DFT results

| formula | space group | functional | result | experiment |
|---|---|---|---|---|
| C4H2P2OCl4 | P-42_1m, No. 113 | r2SCAN+D4 | ρ_calc 1.78 g/cm3; formation energy with respect to competing phases 286 meV/atom | - |
| Cr5NaSe8 | C2/m, No. 12 | DFT-r2SCAN | ρ_calc 5.11 g/cm3; formation energy with respect to competing phases 45 meV/atom; atomisation energy per atom 3.63 eV per atom | - |
| AlNi2Lu | F-43m, No. 216 | DFT-r2SCAN | ρ_calc 8.86 g/cm3; formation energy with respect to competing phases 464 meV/atom; atomisation energy per atom 4.45 eV per atom; DOS at the Fermi level 0.80 per eV per atom | - |
| LuBN2 | I-42d, No. 122 | r2SCAN+rVV10 | ρ_calc 9.63 g/cm3; formation energy with respect to competing phases 514 meV/atom; atomisation energy per atom 6.39 eV per atom | - |
| CaI2 | P-3m1 | r2SCAN+rVV10 | ρ_calc 4.05 g/cm3; formation energy with respect to competing phases -704 meV/atom; atomisation energy per atom 3.56 eV per atom | density 3.96 g/cm³ (hexagonal), cohesive energy 221.3 kcal/mol |
| SbSO2F5 | Cc | r2SCAN+D4 | ρ_calc 3.25 g/cm3; formation energy with respect to competing phases 58 meV/atom | - |
| monoclinic europium orthoniobate | - | DFT-r2SCAN | ρ_calc 6.69 g/cm3; formation energy with respect to competing phases -91 meV/atom; atomisation energy per atom 6.49 eV per atom | - |
| NiHfScC3 | P4/nmm, No. 129 | DFT-r2SCAN | ρ_calc 8.04 g/cm3; formation energy with respect to competing phases 26 meV/atom; atomisation energy per atom 6.91 eV per atom; DOS at the Fermi level 0.24 per eV per atom | - |
| ScNa3O3 | Pm-3m, No. 221 | DFT-r2SCAN | ρ_calc 3.04 g/cm3; atomisation energy per atom 4.50 eV per atom | - |
| antiperovskite InPr3N | Pm-3m, No. 221 | r2SCAN+rVV10 | ρ_calc 7.07 g/cm3; formation energy with respect to competing phases -104 meV/atom; DOS at the Fermi level 0.35 per eV per atom | - |
| Na2CdSe2 | P3m1 | r2SCAN+rVV10 | ρ_calc 4.28 g/cm3; formation energy with respect to competing phases 32 meV/atom; atomisation energy per atom 2.84 eV per atom | - |
| InTeF7 | P1 | r2SCAN+rVV10 | ρ_calc 5.11 g/cm3; formation energy with respect to competing phases 81 meV/atom; atomisation energy per atom 3.71 eV per atom | - |
| FeOF | Pmmn | r2SCAN+rVV10 | ρ_calc 4.63 g/cm3; formation energy with respect to competing phases 81 meV/atom; atomisation energy per atom 4.95 eV per atom | FeOF (rutile, P42/mnm): density 4.56 g/cm³ (X-ray density, X-ray cell) |
| Cd2SnS4 | Imma | r2SCAN+rVV10 | ρ_calc 4.86 g/cm3; formation energy with respect to competing phases 25 meV/atom; atomisation energy per atom 3.28 eV per atom | - |
| CsSmZnTe3 | Cmcm | DFT-r2SCAN | ρ_calc 5.35 g/cm3; formation energy with respect to competing phases -15 meV/atom | density 5.575 g/cm³ (orthorhombic, 153 K, calculated from X-ray cell) |
| Pd3Mn2TiSb3 | Imm2, No. 44 | r2SCAN+rVV10 | ρ_calc 7.88 g/cm3; formation energy with respect to competing phases -11 meV/atom; atomisation energy per atom 4.27 eV per atom; DOS at the Fermi level 0.23 per eV per atom | - |
| perovskite scandium chromite | - | r2SCAN+rVV10 | ρ_calc 4.89 g/cm3; formation energy with respect to competing phases 11 meV/atom; atomisation energy per atom 6.49 eV per atom | - |
| NaAsSeS | Pm | rev-vdW-DF2 | ρ_calc 3.67 g/cm3; formation energy with respect to competing phases -14 meV/atom | - |
| RbCsO | Pnma, No. 62 | r2SCAN+rVV10 | ρ_calc 4.29 g/cm3; formation energy with respect to competing phases 39 meV/atom; atomisation energy per atom 2.61 eV per atom | - |
| Li12O5N2 | Pmmm, No. 47 | DFT-r2SCAN | ρ_calc 1.98 g/cm3; atomisation energy per atom 3.83 eV per atom | - |
| NiNaAsO4 | R-3, No. 148 | r2SCAN+U | ρ_calc 3.91 g/cm3; formation energy with respect to competing phases -9 meV/atom | - |
| MnCa2N2 | I4/mmm, No. 139 | r2SCAN+rVV10 | ρ_calc 3.43 g/cm3; atomisation energy per atom 4.39 eV per atom; DOS at the Fermi level 0.541 per eV per atom | - |
| alpha-EuB3O6 | - | DFT-r2SCAN | ρ_calc 4.64 g/cm3; formation energy with respect to competing phases 19 meV/atom; atomisation energy per atom 6.57 eV per atom | - |
| Cu3Ir2Os3 | R3m, No. 160 | DFT-r2SCAN | ρ_calc 17.78 g/cm3; formation energy with respect to competing phases 47 meV/atom; atomisation energy per atom 6.24 eV per atom; DOS at the Fermi level 0.72 per eV per atom | - |